Crystal	Symmetry	Functional	Result
RbNaH2 (rubidium sodium hydride)	Amm2, no. 38	DFT-r2SCAN	average distance from Rb to its 6 nearest neighbors 2.873 angstrom
Rb2CaPbO4	P2/m	DFT-r2SCAN	average distance from Rb to its 6 nearest neighbors 2.876 angstrom
CsRb3TlBr5 (cesium rubidium thallium bromide)	P1, no. 1	DFT-PBEsol	average distance from Rb to its 6 nearest neighbors 3.429 angstrom
KRbLaBiSe4	P2/m	DFT-r2SCAN	average distance from Rb to its 6 nearest neighbors 3.403 angstrom; average distance from K to its 6 nearest neighbors 3.418 angstrom